First-principles data

HfN (Fm$\bar{3}$m, no. 225), suspended 0.43 nm diameter [111]-oriented nanowire, 10 atoms per unit cell, composition Hf$_{5}$N$_{5}$ / DFT-r2SCAN (remark: magnetic here, unlike the bulk, perhaps spuriously; not relaxed again in its lowest spin state) / mean relative bond-length change Δd/d$_{0}$ on relaxing the ideal bulk-truncated structure: -9.9 % / greatest width of the nanowire between atomic centres: 3.4 Å
TiSi$_{2}$ (Cmcm, no. 63), suspended 0.45 nm diameter [100]-oriented nanowire, 4 atoms per unit cell, composition TiSi$_{3}$ / DFT-r2SCAN (remark: partly reconstructed from the ideal cut; magnetic here, unlike the bulk, perhaps spuriously) / mean relative bond-length change Δd/d$_{0}$ on relaxing the ideal bulk-truncated structure: 0.1 % / greatest width of the nanowire between atomic centres: 3.3 Å